| compound | space group | system | theory | remark | displacement d_max of the most displaced host atom [Å] |
|---|---|---|---|---|---|
| Hf₂Ir₅Pt | Pbam, orthorhombic | neutral H in an interstitial position (Hᵢ), supercell size: 32 atoms | DFT (r2SCAN) | - | 0.040 |
| CaMg₈Rh₄ | C2/m, monoclinic | neutral B in an interstitial position (Bᵢ), supercell size: 26 atoms | DFT (r2SCAN) | - | 0.508 |
| InMnGaF₆ | P312, trigonal | neutral H in an interstitial position (Hᵢ), supercell size: 27 atoms | DFT (r2SCAN) | - | 1.927 |
| TiMo₃S₆Te₂ | P1, triclinic | neutral Te self-interstitial (Teᵢ), supercell size: 24 atoms | r²SCAN+D3(BJ) | doubtful: the cells may differ in a second way, such as a distortion that only some of them made, so their differences needn't come from the stated change | 1.133 |
| MgZr₆N | P1̄, triclinic | neutral Zr self-interstitial (Zrᵢ), supercell size: 24 atoms | DFT (r2SCAN) | - | 1.218 |
| Zn₆S₅Se | Cm, monoclinic | neutral Zn self-interstitial (Znᵢ), supercell size: 36 atoms | hybrid DFT (HSE06) | - | 0.145 |
| In4GaN5 | Imm2 | neutral H interstitial, 30-atom cell | DFT (r2SCAN) | - | 0.569 |
| Sr₂Zn₄InAl₃ | P4̄m2, tetragonal | neutral Sr self-interstitial (Srᵢ), supercell size: 30 atoms | DFT (r2SCAN) | - | 2.075 |
| hexagonal perovskite Ba₃LaRu₂O₉ | - | neutral Ru self-interstitial (Ruᵢ), supercell size: 30 atoms | DFT (r2SCAN) | - | 0.517 |
| BaYZn₂Ge₂ | P6₃/mmc, hexagonal | neutral H in an interstitial position (Hᵢ), supercell size: 36 atoms | DFT (r2SCAN) | - | 0.252 |
| La6Al2O | Fm-3m | neutral La interstitial, 36-atom cell | DFT (r2SCAN) | - | 1.812 |
| Nb₅BGe₃ | P6₃/mcm, hexagonal | neutral Nb vacancy (V_Nb) (17-fold site), supercell size: 36 atoms | DFT (r2SCAN) | - | 0.315 |
| In3GaN4 | I-42m | neutral H interstitial, 32-atom cell | DFT (r2SCAN) | - | 0.218 |
| Y₃Sc₄N₇ | R3̄m, rhombohedral | neutral Y self-interstitial (Yᵢ), supercell size: 42 atoms | DFT (r2SCAN) | doubtful: a label or description may not fit the structure that was computed | 1.994 |
| GaBNP | P3m1 | neutral Ga interstitial, 36-atom cell | DFT (r2SCAN) | - | 0.181 |
| MgCd₂Se₃ | Cm, monoclinic | neutral Mg self-interstitial (Mgᵢ), supercell size: 24 atoms | DFT (r2SCAN) | - | 1.396 |